DFT results

Ni2B (dinickel boride) (I4/mcm, no. 140), Ga-for-B substitution (Ga_B), 1 in 8
functional: DFT-r2SCAN
unit-cell edge length a: 5.021 Å
unit-cell edge length c: 4.270 Å
mean dopant-site bond length (CN = 10): 2.288 Å
relative change in mean atomic volume: 5.211 %

Zn3Mg2S4Se (I-4m2, no. 119)
functional: PET-MAD-S 1.6 (machine-learned potential)
elastic stiffness coefficient c44: 34.60 GPa
ν (Hill average): 0.320
polycrystalline P-wave velocity: 5.353 km/s
polycrystalline shear wave velocity: 2.757 km/s
Debye characteristic temperature from elastic data: 331.0 K

Fe3Ir8 (C2/m), (100) surface, 12.2 Å film
functional: HISS
computed band-gap energy: 0.0 eV

Au2Pd8Te(100) surface (C2/m, no. 12), 13.7 Å film
functional: DFT-HSE06
remark: doubtful: it includes the strain energy of another functional's geometry
surface energy per unit area: 1.4 J/m²

CoZr2Ge2(010) surface (C2/m, no. 12), 5.9 Å film
functional: DFT-HSE06
workfunction: 4.2 eV

GaInPd2Ca(100) surface (P4/nmm, no. 129), 4.3 Å film
functional: MS-B86bl
density of states N(E) averaged over approximately EF ± 0.2 eV: 0.486 states/eV per atom

SnRhZrLi (F-43m, no. 216)
functional: HSEsol
computed width of the largest electronic gap close to EF: 1.775 eV
computed occupied-unoccupied gap: 1.775 eV

LiNbO2 (lithium niobite) (R3m, no. 160), Mo-for-Nb substitution (Mo_Nb), 1 in 13
functional: DFT (LDA)
remark: doubtful: it includes the strain energy of another functional's geometry
energy of substitution: 3.1 eV

Li4SeO5(001) surface (C2/c, no. 15), 11.6 Å film
functional: DFT-HSE06
ionization potential: 6.6 eV

huanzalaite (magnesium tungstate), Bi-for-Mg substitution (Bi_Mg), 1 in 4
functional: DFT-r2SCAN
energy of substitution: 6.0 eV

KNaRu2O6 (C2/c)
functional: DFT-r2SCAN
remark: not the ground state
net magnetization: 0.2 μ_B/atom

ScTaO4 (scandium tantalate) (I41/a, no. 88)
functional: SevenNet-0 (machine-learned potential)
remark: doubtful: the cell is unstable against strain in DFT
elastic stiffness coefficient c11: 28.93 GPa
elastic stiffness coefficient c12: 411.0 GPa
elastic stiffness coefficient c13: 58.34 GPa
elastic stiffness coefficient c33: 182.7 GPa
elastic stiffness coefficient c44: -6.29 GPa

La2Ag2Sn3 (P21/m), neutral Sn vacancy (6-fold site), 28-atom cell, from the pure elements
functional: SG4
remark: doubtful: it includes the strain energy of another functional's geometry
formation energy: 2.7 eV

Ga2Zn6Mg (Immm, no. 71), neutral Mg self-interstitial (Mg_i), 27-atom cell, from the pure elements
functional: PET-OMat-S (machine-learned potential)
remark: doubtful: a label or description may not fit the structure that was computed
formation energy: -0.1 eV

K2NiF4-type distrontium ruthenate, Y-for-Ru substitution (Y_Ru), 1 in 5
functional: DFT-HSE06
energy of substitution: -5.8 eV

FeIr4Al3 (P4/mmm), neutral Al vacancy (site 3 of 3), 32-atom cell
functional: DFT-HSE06
density of states N(E) averaged over approximately EF ± 0.4 eV: 0.122 states/eV per atom
spin polarisation of the electronic states near the Fermi level: 28.40 %
total spin moment per cell: 17.99 μB
highest spin moment of any atom: 3.695 μB

ZrLaBa2O6 (C2/m, no. 12)
functional: DFT-r2SCAN
density of states N(E) averaged over approximately EF ± 0.4 eV: 0.906 states/eV per atom

Ca3Ni7Si2 (C2/m), Y substituting for Ca (16-fold site), 1 in 9
functional: DFT-HSE06
density of states N(E) averaged over approximately EF ± 0.4 eV: 0.361 states/eV per atom

Hf6AuAs2 (P-62m), (10-10) surface, 19.3 Å film
functional: DFT-r2SCAN
density of states N(E) averaged over approximately EF ± 0.2 eV: 0.726 states/eV per atom

Ga6Ag (P4/mmm, no. 123), Sn-for-Ga substitution (Sn_Ga) (12-fold site), 1 in 24
functional: rev-vdW-DF2
remark: doubtful: it includes the strain energy of another functional's geometry
energy of substitution: 0.3 eV

Al2Ga2P3Sb (C2, no. 5), neutral P antisite on the Al site (P_Al), 32-atom cell
functional: DFT (LDA)
total spin moment per cell: 0.000 μB
highest spin moment of any atom: 0.000 μB

Pt3RuY4 (P4/mmm, no. 123), neutral Pt monovacancy (V_Pt) (site 1 of 2), 32-atom cell, from the pure elements
functional: r2SCAN+SOC
remark: doubtful: it includes the strain energy of another functional's geometry
formation energy: 2.1 eV

IrFe3 (R-3m, no. 166)
functional: vdW-DF-C09
density of states N(E) averaged over approximately EF ± 0.4 eV: 0.829 states/eV per atom
spin polarisation of the electronic states near the Fermi level: -5.88 %
highest spin moment of any atom: 2.690 μB

SnGa2CuCa (C2, no. 5)
functional: DFT-PBEsol
density of states N(E) averaged over approximately EF ± 0.4 eV: 0.222 states/eV per atom